Crystal	Space group	Theory	Remark	Result
ScNbRuRh	F-43m	DFT-r2SCAN	-	average Bader volume per Sc atom 9.6 Å^3; average Bader volume per Nb atom 14.2 Å^3; average Bader volume per Ru atom 20.5 Å^3; average Bader volume per Rh atom 20.0 Å^3
triclinic AgCa2F8Zn	P-1	DFT-HSE06	-	magnitude of the largest Ag magnetic moment within atomic spheres 0.63 μB
orthorhombic Ce2GaLiS5	Cmc2_1	DFT-r2SCAN	-	average Bader volume per Li atom 3.6 Å^3; average Bader volume per Ce atom 19.8 Å^3; average Bader volume per Ga atom 11.9 Å^3; average Bader volume per S atom 26.9 Å^3
LaZrNi2P2	P-3m1	DFT-r2SCAN	metallic, and in good metals electrons carry most of the heat	B/G 1.95; P-wave velocity VP 6.02 km s⁻¹; transverse sound velocity 3.32 km s⁻¹; Debye velocity 3.70 km s⁻¹; Debye temperature (ΘD) 429 K; amorphous limit of the lattice thermal conductivity 1.1 W m-1 K-1